Task: estimate the r2SCAN+rVV10 result for Rb2Y2PuS6 (C2/m, no. 12).
Answer: shortest Pu–S bond length 2.69 angstrom, shortest Y–S bond length 2.74 angstrom and shortest Rb–S bond length 3.33 angstrom

Q: What does DFT-r2SCAN give for MgAg9Zn2 (P4/mmm, no. 123)?
A: The CIELAB lightness L* is 93, the CIELAB a* is 1, the CIE 1976 b* coordinate is 13 and the C* is 13.